Calculated properties

Formula & Symmetry & System & Method & Remark & Substitution energy [eV] \\
\hline
Pt4Pd5In4 & P-1 & Ga substituting for In, 1 in 8 & rev-vdW-DF2 & doubtful: it includes the strain energy of another functional's geometry & -0.17 \\